First-principles data

We ran DFT (r2SCAN) on the (130) facet of ordered Ba$_{0.25}$Sr$_{0.75}$O (Cmmm, No. 65) (terminated by a half-occupied layer of BaSr, with O beneath, from the bulk band edges) and found that its ionization potential (IP) is 2.82 eV.

When the (001) facet of gallium niobate (C2/m, No. 12) (terminated by 2 O, with Ga beneath, from the bulk band edges) is calculated with hybrid DFT (HSE06), the EA is 3.10 eV.

We ran hybrid DFT (HSE06) on a random solid solution of Sc$_{0.75}$Cr$_{0.25}$N (Fm$\bar{3}$m, No. 225) and found that its theoretical band gap E$_g$ is 1.32 eV.

When F migration by the vacancy mechanism in Al2O3 (corundum, on O's site, paired with a vacancy of O, charge +3) is calculated with DFT (r2SCAN) (remark: The guest and the vacancy have formal charges of one sign, so they may repel, and be kept together only by the definition; this method missed its lab check), the 3D migration barrier is 1.55 eV.

When an antimony interstitial ($\mathrm{Sb_{i}}$) in YSbSe$_3$ (P2$_1$/m, No. 11) (at the allowed chemical potentials that minimize its formation energy) is calculated with r2SCAN+rVV10 with HSE06 band edges (remark: further charges may be stable), the E$_{form}$ (E$_F$ at midgap) is 1.69 eV.

We ran r2SCAN with HSE06 band edges on the oxygen vacancy ($\mathrm{V_{O}}$) in CsY(SeO$_4$)$_2$ (P$\bar{3}$m1, No. 164) (Wyckoff 2d, x = 1/3, y = 2/3, z = 0.09) (remark: further charges may be stable; The perfect crystal gains by a distortion that a defect or a carrier set off in another calculation, so it is probably unstable at 0 K, and these numbers are for the undistorted form) and found that its transition level ε(+2/+1) measured from the VBM is 0.07 eV, its transition level ε(+2/+1) measured down from the CBM is 6.09 eV, its transition level ε(+1/0) measured from the VBM is 1.05 eV and its transition level ε(+1/0) measured down from the CBM is 5.11 eV.

When the tellurium vacancy ($\mathrm{V_{Te}}$) in magnesium orthotellurate (R$\bar{3}$, No. 148) (3b (0 0 0.5), allowed μ$_i$ giving the lowest defect E$_{form}$) is calculated with r2SCAN with HSE06 band edges, the defect formation energy at the valence band maximum (q = -4) is 22.41 eV, the defect formation energy at the valence band maximum (q = -5) is 27.16 eV and the defect formation energy at the valence band maximum (q = -6) is 32.30 eV.

When the (001) facet of Fe$_3$Co (Cmcm, No. 63) (Fe$_3$Co-terminated, with Fe$_3$Co beneath) is calculated with DFT (r2SCAN), the workfunction is 4.92 eV.